DFT results

- aqueous cleavage of the Si-N bond of Si(OPO(OH)2)(OH)2-NHSiH3 (a cluster model of nitride in phosphoric acid) by HO2⁻ (keeping its O-O bond), 3 additional explicit water molecules, 1 M etchant, associative mechanism: ωB97M-V/C-PCM//B3LYP-D4 (remark: this method missed its lab check; the change with temperature is unreliable; ωB97M-V's Si-N barriers are far below those from measured etch rates) log10(k_Eyring/s⁻¹) per bond at 80 °C with 1 mol/L etchant 2.3
- β-Ga2O3 (C2/m), Fe on Ga's site next to Zn on Ga's site, charge 0, spin 2, on the Ga site with 4 O at a mean 1.84 Å and the Ga site with 6 O at a mean 2.00 Å, about C1 symmetry, nucleus: O with 2 Ga at 1.85 to 1.94 Å and 1 Fe at 1.96 Å, 1.96 Å from the atom with the most spin: DD-PBE0 on HSE06 geometries isotropic part of the ¹⁷O hyperfine tensor -17.9 MHz, ¹⁷O dipolar hyperfine coupling T (A∥ = a_iso + 2T) -3.19 MHz, e²qQ/h for ¹⁷O 4.68 MHz, net spin within the atom's Voronoi cell 0.144 electrons
- hydroxylated (-111) surface of monoclinic HfO2 (2.3 terminal OH/nm², 2.3 bridging OH/nm², 2.3 H2O/nm²), adsorbed product of the step O-H* + ZnEt2 → O-ZnEt* + C2H6, 0.76 nm⁻² coverage: r2SCAN on r2SCAN+rVV10 geometries (remark: the product may have lower forms) adsorption-induced vacuum level shift ΔE_vac (relative to the surface without adsorbate) 0.06 eV
- surface-hydroxylated anatase TiO2(001) (4.7 OH_t/nm²), S atom (bonded to H and C, and to Ti of the surface) of intact adsorbed MeSH, 0.78 nm⁻² coverage: HSE06 ΔSCF on r2SCAN+rVV10 geometries (remark: its lab check passed, but had no case like this; the real surface's full reconstruction is left out) S 2p3/2 binding energy (referenced to the vacuum level of the adsorbate-free surface, calibrated to one measured line) 169.31 eV
- conversion of surface-bound H2O to surface-bound OH and one H adatom on Ir(111) with acac preadsorbed at an areal density of 3.1 nm⁻², 1.61 nm² cell, acac: acetylacetonate: optB88-vdW//rev-vdW-DF2 (remark: the same calculation in rev-vdW-DF2 missed its lab check on clean surfaces' barriers; the layer rearranges into a lower form than its reference; the layer has a lower arrangement that the search missed; the barrier may be too high, as the path starts above the reactants' lowest state; counts from the reactant's rearranged layer; the top may be too high, as its layer is in a higher form than the reactant's; the search may have missed a lower arrangement of the layer) activation barrier relative to the adsorbed reactant 0.96 eV
- A-La2O3, Ge_La, charge 0, spin 1/2, about C3v symmetry, nucleus: La with 7 O at 2.36 to 2.76 Å, 3.91 Å from the atom with the most spin, mean of 6 alike: DD-PBE0 on HSE06 geometries (remark: this charge is never the stable one; the isotropic part lacks core polarization) isotropic HFCC for lanthanum-139 8.42 MHz, ¹³⁹La dipolar hyperfine term A_dip (A∥ = A_iso + 2A_dip) 1.25 MHz
- Cu (Fm-3m), solute Ge on the (111) surface, Ge adatom attached to the close-packed B-type step (triangular microfacet) of unreconstructed vicinal (332), terrace width 11.7 Å, one Ge per 7.6 Å of step: DFT-PBEsol z − z(unrelaxed step edge) -0.13 Å, lateral offset from the unrelaxed step edge toward the lower terrace 2.05 Å, minimum Ge-Cu distance 2.45 Å
- AlAs (F-43m), recoiling As atom, primary knock-on atom with 4 bonds to Al, initial velocity along [-0.08 -1 -0.75], 33° from head-on with a bonded neighbor, aimed 0.6 Å wide of the As atom 4.0 Å ahead, 144-atom system at 0 K: r2SCAN molecular dynamics peak kinetic energy of any non-PKA atom (20.6 eV recoil) 4.6 eV, peak kinetic energy of any non-PKA atom (24.8 eV recoil) 5.3 eV, peak kinetic energy of any non-PKA atom (29.7 eV recoil) 7.1 eV, peak kinetic energy of any non-PKA atom (35.7 eV recoil) 9.8 eV, peak kinetic energy of any non-PKA atom (42.8 eV recoil) 13.1 eV, peak kinetic energy of any non-PKA atom (46.9 eV recoil) 15.1 eV
- pristine (110) facet of W, ordered monolayer of the phosphonic acid C11H26NO3P (R-PO(OH)2 → RPO3H* + ½ H2, R = 11-aminoundecyl), grafting density 4.04 molecules/nm², 2 per simulation cell: BEEF-vdW on rev-vdW-DF2 geometries (remark: not checked against measurements) reaction energy per molecule relative to the uncoated surface and gas-phase molecules (negative = favorable) -3.02 eV, surface work function prior to functionalisation 5.07 eV
- MFM capacitor at V = 0 (film: Pca21 Hf0.5Zr0.5O2 (001), both electrodes: TaN (111) with Ta termination), 8 cation planes thick, ordered alloy, rock-salt TaN strained to fit the film, abrupt single-domain model, polarization counted from cubic fluorite, with 1/2 O removed and 1/2 F added for each outermost cation at its top interface, polarized away from the top interface: HSE06 band edges on the r2SCAN+rVV10 line-up (remark: this method missed its lab check) conduction-band offset from the electrode Fermi level (P away from the interface) 1.63 eV, electron barrier Φe at the interface with positive bound polarization charge 2.19 eV, p-type SBH (polarization away from the interface) 4.16 eV, φBp at the interface where P points from the film into the electrode 3.60 eV
- a-In–Ga–Zn–O with cation ratio In:Ga:Zn = 2:1:2, Ga atom (bonded to 5 O; 3.56 Å from the defect) at an O vacancy holding two H (charge 0; as two H on metals; the missing O was bonded to 2 In and 1 Zn; nearest metals Zn at 2.0 Å, In at 2.1 Å, Zn at 2.9 Å, In at 3.1 Å and Zn at 3.4 Å): DFT (r2SCAN) (remark: such values missed their lab check; a learned potential made the glass; includes a lasting rearrangement of the glass) ⁷¹Ga quadrupolar coupling constant C_Q -23.2 MHz, asymmetry ηQ of the quadrupole coupling tensor 0.68
- a 4-layer stack of GaS in AbbA BccB AbbA BaaB stacking, sites lettered from the bottom, anions in capitals: optB86b-vdW (remark: not checked against measurements) interlayer distance between the facing atomic planes of layers 1 and 2 from the bottom 3.128 Å, interlayer distance between the facing atomic planes of layers 2 and 3 from the bottom 3.121 Å, interlayer distance between the facing atomic planes of layers 3 and 4 from the bottom 3.158 Å